{"compound": "cubic K2ScRuO6", "space_group": "Fm-3m", "method": "MACE-MPA-0 (machine-learned potential)", "volume [Å³ per atom]": 13}
{"compound": "Ag6Cu", "space_group": "R-3", "method": "GFN1-xTB (tight binding)", "volume [Å³ per atom]": 18}
{"compound": "trigonal GeSb4Se7", "space_group": "P-3m1", "system": "under uniaxial strain of +1.5% in the [1-100] direction", "method": "r²SCAN+rVV10", "volume [Å³ per atom]": 26}
{"compound": "orthorhombic HoSCl", "space_group": "Pmmn", "system": "under uniaxial strain of +0.75% in the [001] direction", "method": "rev-vdW-DF2", "volume [Å³ per atom]": 26}
{"compound": "tetragonal Hf3Si", "space_group": "I-4", "method": "r²SCAN", "volume [Å³ per atom]": 20}
{"compound": "tetragonal calcium squarate", "space_group": "I41/amd", "method": "CHGNet 0.3.0 (machine-learned potential)", "volume [Å³ per atom]": 14}
{"compound": "rhombohedral PtZn2Cu4", "space_group": "R3m", "method": "PET-OMat-S (machine-learned potential)", "volume [Å³ per atom]": 13}
{"compound": "tetragonal Ti3Fe2Pd", "space_group": "P4/mmm", "method": "rSCAN", "volume [Å³ per atom]": 14}
{"compound": "monoclinic Mg4HgPbSe4Te2", "space_group": "Cm", "system": "(010)-plane biaxial strain: +1.5%", "method": "HSE", "volume [Å³ per atom]": 31}
{"compound": "monoclinic LiYBr4", "space_group": "P2/m", "method": "rev-vdW-DF2", "volume [Å³ per atom]": 29}
{"compound": "cubic Hf4Ta4MnFe7", "space_group": "P-43m", "method": "SevenNet-l3i5 (machine-learned potential)", "volume [Å³ per atom]": 15}
{"compound": "monoclinic Ni3Au2CuSn2", "space_group": "Pm", "system": "under uniaxial strain of -1.2% in the [100] direction", "method": "r²SCAN", "volume [Å³ per atom]": 15}
{"compound": "orthorhombic Pd3S", "space_group": "Cmcm", "system": "under uniaxial strain of -3% in the [100] direction", "method": "PET-MAD-S 1.6 (machine-learned potential)", "volume [Å³ per atom]": 16}
{"compound": "trigonal ZrMo2SiC4", "space_group": "P3m1", "system": "(11-20)-plane biaxial strain: +1%", "method": "PET-OMAD-S (machine-learned potential)", "volume [Å³ per atom]": 13}
{"compound": "TiCo4Ge3", "space_group": "I4/mmm", "method": "r²SCAN", "remark": "doubtful", "volume [Å³ per atom]": 12}
{"compound": "monoclinic SrLaAgSe3", "space_group": "C2/m", "method": "PET-OMAD-S (machine-learned potential)", "volume [Å³ per atom]": 27}